Simulation summary

Calculations on a Zn atom (neighbours O at 1.92, 1.97 and 2.00 Å; nearest metal Zn at 2.91 Å; 2.0 Å from the defect) at an O vacancy (charge +1; the missing O was bonded to 4 Zn; nearest metals Zn at 1.5 Å, Zn at 2.0 Å, Zn at 2.0 Å, Zn at 2.9 Å and Zn at 3.5 Å) in amorphous Ga-Zn oxide (Ga:Zn = 1:5) with r²SCAN (remark: not checked against measurements; a learned potential made the glass; the isotropic part lacks core polarization; this form is never the stable one in HSE06) yield a zinc-67 isotropic hyperfine constant of 159 MHz, a smallest-magnitude principal component of the zinc-67 hyperfine interaction of 149 MHz, a ⁶⁷Zn hyperfine principal value (intermediate in magnitude) of 151 MHz and a largest-magnitude ⁶⁷Zn A-tensor principal component of 175 MHz.

Calculations on a suspended (111)-oriented film, 0.74 nm in thickness, of NiAl [Pm-3m] (9-layer slab, Al-terminated on both sides) with r²SCAN yield a relaxed interlayer distance between layers 1 and 2 from the top of 0.832 Å, a relaxed interlayer distance between layers 2 and 3 from the top of 0.690 Å and a relaxed interlayer distance between layers 3 and 4 from the top of 0.928 Å.

With r²SCAN, we obtain for the asymmetric 56.4° tilt grain boundary about [111], (-5 9 -4)/(-18 7 11) in fcc Cu (remark: a lower structure may exist; may depend on the cell's size) an interface excess volume per area of 0.18 Å and a smallest distance between two Cu atoms of 2.32 Å.

Calculations on the reaction O-H* + HfCl4 → O-HfCl3* + HCl at a full inhibitor layer of butylphosphonic acid (bound by BuPO3H2 + OH* → PC4H10O3* + H2O; 3.4 per nm²) on amorphous TiO2 with 4.1 OH/nm² (1.46 nm² supercell, gas pressure 10 Pa) with transition-state theory on optB88-vdW//r2SCAN+rVV10 (remark: not checked against measurements; a surface atom is drawn up, over an unknown barrier; from a constrained structure, not a true saddle; one patch of a glass that a learned potential made; with estimated vibrations) yield a log10 of the rate constant from the adsorbed state in s⁻¹ at 250 °C of -17.6.

Calculations on a 3-atom Ir cluster on bare RuO2(110) (lowest form found, unreacted with the surface) with r2SCAN+rVV10 (remark: this method missed its lab check; the slab's magnetism may be an artefact) yield a formation energy per atom relative to the bulk metal of 2.44 eV and an average binding energy per atom of the supported cluster, free-atom reference (positive = bound) of 5.13 eV.

With optB88-vdW//rev-vdW-DF2, we obtain for the reaction C2H2* → 2 CH* on Rh(111) precovered with 15.9 Si per nm² (1.01 nm² cell) (remark: not checked against measurements) a reaction energy for separately adsorbed reactants and products of -0.40 eV.

Calculations on a Si atom (bonded to 1 H at 1.55 Å, 1 O at 1.73 Å and 3 Si at 2.40 to 2.52 Å; bonded to the added H; 2.0 Å into the Si from the interface) at interstitial H (charge -1; 2.5 Å into the Si from the interface) in a stack of SiO2/Si(001) (model 2) with PBEsol ΔSCF on HSE06 geometries (remark: atoms' shifts narrowly missed their lab check; one small model of the interface; the frozen core made Si's shifts 12% too large in test molecules) yield a Si 2p XPS chemical shift from the mean binding energy inside the defect-free silicon of 0.29 eV, a ΔE_init(Si 2p) relative to the mean binding energy inside the defect-free Si of 0.07 eV and a final-state relaxation part of the Si 2p chemical shift vs. the average line inside defect-free silicon of 0.22 eV.

Calculations on Si–O bond scission in aqueous Si(OH)F2-OSi(OH)3, a molecular model of SiO2, by H2O with the aid of H3PO4 (associative attack at 1 molar etchant, with 3 more water molecules included explicitly) with r2SCAN-D4/SMD//B3LYP-D4 (remark: this method missed its lab check) yield a Gibbs free energy of activation ΔG‡ at 25 °C for the greatest climb from the reactants or any previously reached minimum of 52.8 kJ/mol and a log10 k (Eyring, per bond, k in s⁻¹, 25 °C, 1 M etchant) of 3.5.

With ωB97M-V//r2SCAN+rVV10, we obtain for HCl(ads) on bare α-phase Al2O3(0001) (coverage 0.73 per nm², reacted: split into Cl (on Al) and H (on O), 1 Cl-H bond opened) (remark: not checked against measurements) a reactive adsorption energy E_ads vs. gas-phase adsorbate (more negative = stronger binding) of -2.20 eV.

With HSE06 ΔSCF on r2SCAN+rVV10 geometries, we obtain for a Cl atom (no bond to the surface; accepting 4 H bonds from O) of reacted Si2Cl6 (split into Cl5Si2 (on O) and Cl (with no bond to the surface)) on amorphous HfO2 with 6.7 OH per nm² (coverage 0.84 per nm²) (remark: not checked against measurements; one small patch, and a learned potential made the glass; other products may be lower) a Cl 2p3/2 BE shift (reference: Cl attached to Si in Si2Cl6 vapor) of -4.53 eV.

Calculations on a shorted capacitor of tetragonal (P4mm) BaTiO3 (001) between TiN(001) electrodes (16 cation planes thick, ending in TiO2 below and BaO above, rock-salt TiN strained to fit the film, abrupt single-domain model, polarized away from the top interface, at the interface that the polarization points toward) with r2SCAN+rVV10 (remark: not checked against measurements; the electrode is strained by up to 6.1%) yield an O(film)–Ti(electrode) contacts per unit interface area of 12.7 per nm², a minimum d(O–Ti) across the interface (film O, electrode Ti) of 2.00 Å, an average length of interfacial contacts between O atoms of the film and Ti atoms of the electrode of 2.02 Å, a Ti(film)–N(electrode) contacts per unit interface area of 6.4 per nm², a minimum d(Ti–N) across the interface (film Ti, electrode N) of 2.08 Å and an average length of interfacial contacts between Ti atoms of the film and N atoms of the electrode of 2.08 Å.

Calculations on the ligand transfer F* + SiCl4 → Cl* + SiFCl3, which hands Cl to a top Sn atom (originally bonded to 5 O and 1 F) on surface-fluorinated rutile-type SnO2(110) with an areal F density of 9.3 nm⁻² (periodic surface cell, 1.29 nm² in area) with r2SCAN+rVV10 (remark: sensitive to the slab's thickness) yield a ZPE correction to E_a (from the adsorbed state) of -0.01 eV, a ΔZPE of the transition state relative to the separated reactants of 0.01 eV, a zero-point vibrational energy correction to the adsorption energy before reaction of 0.01 eV and a change in zero-point energy from the separated reactants to the separated products of 0.01 eV.

Calculations on a Zn atom (with a share of the trapped electrons; neighbours O at 1.92, 2.17 and 2.19 Å; nearest metal Ga at 2.45 Å; 1.56 Å from the defect) at an O vacancy (charge 0; the missing O was bonded to 1 Ga and 2 Zn; nearest metals Zn at 1.6 Å, Ga at 1.6 Å, Zn at 2.2 Å, Zn at 2.6 Å and Ga at 3.3 Å) in amorphous 1:3:6 indium-gallium-zinc oxide with HSE06 ΔSCF on r2SCAN geometries (remark: not checked against measurements; a learned potential made the glass) yield a Zn 2p binding energy relative to the average for zinc in the defect-free film of 0.27 eV.

Calculations on the gas-phase dissociative electron attachment e⁻ + CH2Cl → CHCl⁻ + H with B2GP-PLYP-D3(BJ)//ωB97X-D3(BJ) (remark: not checked against measurements) yield a thermochemical onset at 0 K of 3.14 eV.

Calculations on a water molecule taken up intact or as two OH groups by amorphous InGaZnO4 formed by cooling at 3 kelvin per picosecond (at a site beside a void where it rests at charge 0 as two hydroxyls, with O bonded to Zn at 1.94 Å, Zn at 2.10 Å, In at 2.24 Å, and O bonded to Zn at 2.13 Å, In at 2.23 Å, In at 2.26 Å, Fermi level at the conduction band minimum, against water vapour) with HISS (remark: a learned potential made the glass; not checked against measurements, and a related check on crystals missed; without dispersion; one site in one model) yield an E_form, charge state 0 of -0.99 eV.

With HSE, we obtain for Cl doping on the O site in an amorphous Al2O3 capacitor stack with Mo(110) electrodes on both sides (distance to the outermost electrode plane 9.0 Å, interface 2, in am-Al2O3, coordination 3 Al, sheet density 8.9×10¹³ cm⁻²) (remark: one site in one model; the defect moves or rebonds away from this site; includes a wider rearrangement of the stack; a lone defect's would differ; not checked against measurements) an E^f at E_F of the metal electrode, vs. Cl2 and O2 molecules of 3.58 eV.

With r2SCAN + T-matrix and Boltzmann transport, we obtain for Co on Ga's site in wurtzite GaN [P63mc] (charge -1, 3 unpaired electrons, no free-carrier scattering, 1e20 defects/cm³, averaged over directions) (remark: this method missed its lab check on dopants that give free carriers; the defect's scattering is probably a little low; leaves out scattering by the defect's spin or reorientation) a phonon thermal conductivity at 300 K with mean free paths limited to 20 nm by boundary scattering of 19.3 W/m·K, a phonon thermal conductivity at 300 K with mean free paths limited to 100 nm by boundary scattering of 50.7 W/m·K and a phonon thermal conductivity at 300 K with mean free paths limited to 1000 nm by boundary scattering of 112 W/m·K.

Calculations on gaseous WCl5(NEtMe) (name: pentachloro(ethylmethylamido)tungsten) with ωB97M-V//ωB97X-D3(BJ) yield a W 5d character of the added electron's orbital in the geometry-optimised anion of 68 %, a Cl 3p character of the added electron's orbital in the geometry-optimised anion of 26 % and an excess-electron orbital RMS radius (optimised anion) of 1.7 Å.

Calculations on O-site Cl in amorphous In-Zn mixed oxide ([In]:[Zn] = 1:5) (charge -1, as a chloride ion, with two electrons trapped near it, with Cl bonded to Zn at 2.35 Å, Zn at 2.43 Å, Zn at 2.50 Å) with r²SCAN (remark: a learned potential made the glass; in a larger cell the conduction band may take its electrons) yield a highest harmonic wavenumber of the defect with the host atoms frozen of 242 cm⁻¹ and a QTAIM charge of that Cl atom of -0.65 e.

With r2SCAN+rVV10, we obtain for a 4-atom Ru cluster on Mo(110) (lowest heaped or upright form) a closest Ru···Ru contact within the cluster of 2.36 Å, a d_min to surface Mo of 2.41 Å, a Q_Bader of the cluster of -1.40 e, a total Hirshfeld spin moment of the cluster of 2.6 μB and an energy to detach the cluster from the support with its shape held frozen (positive if bound) of 13.19 eV.

Calculations on one CO molecule in compacted SiO2 glass (most favorable site in one cell, center to nearest glass atom 2.78 Å before insertion, shortest contact after insertion 2.68 Å for C–O) with rev-vdW-DF2 on r2SCAN+rVV10 geometries (remark: not checked against measurements; the glass is a bond-switching model) yield an E_sol (vs. free gas, < 0 if bound) of 0.07 eV.

With r²SCAN, we obtain for an O atom (bonded to 4 Zn; 2.65 Å from the defect) at interstitial H (charge +1; as a hydroxyl; nearest metals Zn at 2.3 Å, Zn at 2.4 Å, Zn at 2.4 Å, Zn at 2.6 Å and Zn at 2.6 Å) in a-InZnO (In:Zn = 1:3) (remark: not checked against measurements; a learned potential made the glass; without the cell's charged background, about 0.2 eV higher per unit of positive charge; with the core hole its sign may differ) an O 1s binding energy shift in the initial-state approximation, relative to the O mean in the pristine film of 0.03 eV and a defect-induced initial-state shift in the O 1s binding energy of the same atom of 0.04 eV.

Calculations on the aqueous cleavage of the Si-O bond of Si(CH3)3-OSi(OH)3 (a cluster model of a silylated oxide or low-k film) by HF with H3O⁺ (reactants plus 3 explicit H2O, preformed etchant complex conc. 1 M, direct non-adduct route) with ωB97M-V/SMD//B3LYP-D4 (remark: this method missed its lab check) yield a Gibbs free energy of activation ΔG‡ at 25 °C for the greatest climb from the reactants or any previously reached minimum of 90.8 kJ/mol and a log10 k (Eyring, per bond, k in s⁻¹, 25 °C, 1 M preassociated etchant) of -3.1.

Calculations on the step in which adsorbed CH2CHCH2O and adsorbed O react to give adsorbed CH2CHCHO and adsorbed OH on Ru(0001) with rev-vdW-DF2 yield a C-H separation at the saddle point for the dissociating bond of 1.58 Å, a H-O bond length in the transition state (forming bond) of 1.26 Å, an abs(ν_imag) at the TS, rigid slab of 1435 cm⁻¹, a net Bader charge of the adsorbate at the transition state of -1.29 e and a zero-point energy contribution to the forward activation barrier of -0.17 eV.